DFT results

Hf3ZrZn2In5 in Pm, #6 by PET-OMat-S (machine-learned potential) -> enthalpy of formation -0.2 eV/atom
Ca2AgN in Cmcm by optB88-vdW (remark: doubtful: it includes the strain energy of another functional's geometry) -> enthalpy of formation -0.8 eV/atom
Sc4TiIr5 in P4/mmm by MS-B86bl (remark: doubtful: it includes the strain energy of another functional's geometry) -> enthalpy of formation -0.9 eV/atom
Bi2InS4I in C2/m, #12 by DFT (LDA) (remark: doubtful: it includes the strain energy of another functional's geometry) -> enthalpy of formation -0.6 eV/atom
Ni2SeS3 in P-3m1, sheet, 1 layer by SevenNet-0 (machine-learned potential) (remark: doubtful: it includes the strain energy of another functional's geometry) -> enthalpy of formation -0.2 eV/atom
GdYSc2O6 in Pmn21 by DFT-PBEsol -> enthalpy of formation -3.6 eV/atom
Zr6C2N3O in C2/m, #12 by DFT-r2SCAN -> enthalpy of formation -1.9 eV/atom
Ta2Pt2SiGe in Pmn2_1, #31 by optPBE-vdW (remark: doubtful: it includes the strain energy of another functional's geometry) -> enthalpy of formation -0.5 eV/atom